GGA-PBEsol run on Ba2SbTaO6 (space group R-3), at 6 GPa finished: average volume per atom = 14.6 Å^3/atom